{"formula": "Ti2FeCo3", "sg": "R-3m", "xc": "r²SCAN", "net spin moment [μB per atom]": 0.78}
{"formula": "C13H11CuN3O2S", "sg": "P-1", "xc": "r2SCAN+rVV10", "net spin moment [μB per atom]": 0.03}
{"formula": "SrNi(SeO4)2", "sg": "R-3", "xc": "r2SCAN+U", "net spin moment [μB per atom]": 0.17}
{"formula": "CoThF6", "sg": "R-3", "xc": "r2SCAN+U", "net spin moment [μB per atom]": 0.38}
{"formula": "C15 YbPt2", "xc": "r²SCAN", "net spin moment [μB per atom]": 0.00}
{"formula": "Ta6VAl", "sg": "Pm-3", "xc": "r²SCAN", "net spin moment [μB per atom]": 0.16}
{"formula": "Co2MnGa", "sg": "P4/mmm", "xc": "r²SCAN", "net spin moment [μB per atom]": 1.11, "measured": "Co2MnGa (cubic Heusler, Fm-3m): saturation moment per atom 1.01 μB"}
{"formula": "Mn2CuAu9", "sg": "P4/mmm", "xc": "r²SCAN", "net spin moment [μB per atom]": 0.00}